DFT results

Task: estimate the MACE-MPA-0 (machine-learned potential) result for the (1 1 0) face of zinc-blende mercury(II) telluride (9.2 Å thick layer).
Answer: surface energy σ 0.10 J m⁻²

Task: estimate the rev-vdW-DF2 result for a 2D form of CrOCl (chromium(III) oxide chloride) [Pmmn, No. 59] (layer number N = 1).
Answer: magnetic moment 1.00 μB/atom

Q: What does GGA-PBE give for CdZnSnGeO6 [R3, No. 146]?
A: The formation enthalpy is -1.46 eV per atom.

Task: estimate the GGA-PBE result for RhO2 (rhodium(IV) oxide) [P42/mnm, No. 136].
Answer: a 4.528 Å, lattice constant c 3.110 Å, density 7.026 g cm⁻³, avg. NN distance r_NN 1.965 Å and mean nearest-neighbour (NN) distance of rhodium for a coordination number of 6 1.980 Å
Experiment gives it a = 4.489, c = 3.09 Å (rutile) and a density of 7.2 g/cm³ (tetragonal, 298 K).